Simulation summary

HSE06+D3 run on ZrSnS2Se2 in C2/m, two-dimensional structure, 2 ML finished: calculated minimum direct band gap = 1.589 eV
HSE06 run on Ba2MgAsSb(100) in Cmc21, 9.5-Å-thick slab finished: calculated minimum direct band gap = 1.216 eV
r2SCAN+rVV10 run on CBiO3 in R-3m, two-dimensional structure, 1-layer slab finished: calculated minimum direct band gap = 2.871 eV
HSE06 run on K3F2Br(100) in Immm, 8.5-Å-thick slab finished: calculated minimum direct band gap = 4.845 eV
PBEsol run on In2Al2N3P in P3m1, (11-20) surface, 6.8 Å film finished: calculated minimum direct band gap = 0.690 eV
PBEsol run on Rb2Cd2OSe2(010) in C2/m, 8.5-Å-thick slab finished: calculated minimum direct band gap = 1.494 eV
HSE06 run on KCuCl2, (11-20) slab, about 10 Å thick, orientation given in the ordered crystal's axes, with cesium in place of the outermost potassium finished: calculated minimum direct band gap = 4.792 eV
HSE03 run on CsCl2(010) in C2/m, 7.1-Å-thick slab finished: calculated minimum direct band gap = 2.084 eV
HSE06+D3 run on YHBrI in R3m, sheet, 3 layers finished: calculated minimum direct band gap = 4.056 eV
HSE06+D3(BJ) run on Bi2Sb2S3Te3 in Pm, sheet, 1 layer finished: calculated minimum direct band gap = 1.452 eV, harmonic mean of the directional hole effective masses = 0.416 m₀
HSE06 run on PbSn2Te3(100) in Immm, 11.2-Å-thick slab finished: calculated minimum direct band gap = 0.307 eV
HSE06 run on CuAsSe2, (100) slab, about 8 Å thick, orientation given in the ordered crystal's axes, with antimony in place of the outermost arsenic finished: calculated minimum direct band gap = 1.219 eV